Calculated properties

Q: What does PBEsol on HSE06 geometries give for a complex of Hf-site Ba and an interstitial H atom in monoclinic hafnium dioxide in P2₁/c (charge 0, spin 1/2, about C1 symmetry, nucleus: Hf with 8 O at 2.04 to 2.88 Å, 2.15 Å from the atom with the most spin) (remark: this charge is never the stable one)?
A: The Voronoi spin population of the atom is -0.005 electrons.

Task: estimate the HSE06 hybrid DFT result for a complex of O-site F and Zr-site La in HfZrO₄ (HZO) in Pc (polar orthorhombic phase, Hf and Zr in alternate (001) planes, charge -1, spin 1/2, on the O site with 1 Hf and 2 Zr at a mean 2.11 Å, about C1 symmetry, nucleus: La with 7 O at 2.21 to 2.91 Å and 1 F at 2.45 Å, part of the defect, 4.02 Å from the atom with the most spin) (remark: this charge is never the stable one).
Answer: Voronoi spin population of the atom 0.001 electrons

Task: estimate the r2SCAN on HSE06 geometries result for a complex of Si-site Mg and C-site P in 4H-silicon carbide (4H polytype, charge +2, spin 3/2, on the quasi-cubic site of C and the quasi-cubic site of Si, about C3v symmetry, nucleus: C with 4 Si at 1.85 to 1.89 Å, 2.97 Å from the atom with the most spin, mean of 6 alike).
Answer: Voronoi spin population of the atom 0.023 electrons

Task: estimate the DD-PBE0 on HSE06 geometries result for a complex of Au at a substitutional site and Ge at a substitutional site in diamond cubic silicon (charge +1, spin 1, about Cs symmetry, nucleus: Si with 3 Si at 2.34 to 2.36 Å and 1 Au at 2.43 Å, 2.43 Å from the atom with the most spin) (remark: the ground state is unsure).
Answer: Voronoi spin population of the atom 0.249 electrons